DFT results

At the PET-OMat-S (machine-learned potential) level, ScZr2MgN (P4/mmm) (+1.6% biaxial strain in the (001) plane) shows a strain energy of 7.259 meV per atom and an average in-plane stress (σ_xx + σ_yy)/2 (tensile > 0) of 3.812 GPa. At the PET-OMat-S (machine-learned potential) level, Na3CuCl4 (I-42m) shows an incompressibility of 23 GPa. According to HSE, SrTaN2 (R-3m) (on the lattice of CaTaN2) (remark: without LO-TO splitting) has a highest-frequency Γ mode without LO–TO splitting of 682 cm⁻¹. At the HSE level, W₃N₂ (R3̄m) shows a DOS within ~0.2 eV of E_F of 0.377 states/eV per atom. According to HSE, Cu₄TiMg (Cmmm) has an elastic Debye temperature θ_D of 380.1 K. According to MS0, Co4Ni (Immm) (-1.2% biaxial strain in the (100) plane) has a calculated energy band gap of 0.0 eV. According to GGA-PBEsol, CdO (Fm3̄m) (-2.25% biaxial strain parallel to (110), zero out-of-plane strain) has a lowest optical-branch frequency at the BZ center (negative for an imaginary mode) of 274.7 cm⁻¹. According to GGA-PBEsol, Ta3W2Ru (Cmm2) has a DOS within ~0.2 eV of E_F of 0.802 states/eV per atom, a shear modulus (VRH average) of 98.72 GPa, a Hill Young's modulus E_H of 263.2 GPa, a directionally averaged bare plasma frequency of 5.492 eV, a ρ_0λ averaged over transport directions of 9.294 10⁻¹⁶ Ω m² and a ν_VRH of 0.333. According to GGA-PBEsol, AlGaPbSe₄ (P4/nbm) has a formation energy of -0.7 eV/atom. According to PET-OMat-S (machine-learned potential), Co₂MoW₃ (Fmm2) has an average volume per atom of 14 Å^3/atom. According to DFT-LDA, Mg₂C₃ (Pnnm) has a calculated energy band gap of 1.6 eV. At the GGA-PBEsol level, Ir₃Rb₂CsO₆ (Cm) shows an average volume per atom of 14 Å^3/atom. At the r2SCAN+D3(BJ) level, CaHOF (Pmn2₁) shows an average high-frequency dielectric constant of 2.345 and a polarization-averaged long-wavelength refractive index of 1.531. According to DFT-LDA, CdCN2 (R-3m) has a calculated minimum direct energy gap of 2.296 eV. According to MS-PBEl, CuIn₇Au₄ (P4̄3m) has an average volume per atom of 22 Å^3/atom. At the GGA-PBEsol level, Sr4SSe3 (P4/mmm) (remark: without LO-TO splitting) shows a highest-frequency Γ mode without LO–TO splitting of 221 cm⁻¹.